Simulation summary

[PBEsol on r2SCAN+rVV10 geometries] freestanding (100)-oriented Hf0.5Zr0.5O2 thin film 6 cation layers thick, cut from the ferroelectric orthorhombic Pca2_1 phase, spontaneous polarization along c, Hf/Zr/Hf/Zr plane sequence, top and bottom surfaces each with 2 H2O added per 26 Å² (remark: not checked against measurements; sensitive to the arrangement of H): vacuum level difference between the polar faces (positive minus negative) = -0.34 eV
[r2SCAN on r2SCAN+rVV10 geometries] a free-standing (101) film of 8 cation layers cut from polar orthorhombic (Pca21) HfO2, polar axis c, with 1 × (O added as a peroxide) on each face per 36 Å² cell (remark: not checked against measurements; it may have no barrier to the lower form; only metastable): vacuum level difference between the polar faces (positive minus negative) = -2.95 eV
[LDA on r2SCAN+rVV10 geometries] freestanding (101)-oriented ZrO2 thin film 5 cation layers thick, cut from the ferroelectric orthorhombic Pca2_1 phase, c as the polar axis, unpassivated (remark: not checked against measurements; it may have no barrier to the lower form; only metastable): vacuum level difference between the polar faces (positive minus negative) = -1.29 eV
[r2SCAN on r2SCAN+rVV10 geometries] a free-standing (0001) film of 6 cation layers cut from wurtzite (P63mc) AlN, 2×2 cell, with 1 × (F⁻ added on the positive face and H⁺ added on the negative face) per 33 Å² cell, faces named by its polarization as cut (remark: not checked against measurements; the film left that phase as it relaxed, and what it became depends on the search; sensitive to the arrangement of H): vacuum level difference between the polar faces (positive minus negative) = 3.85 eV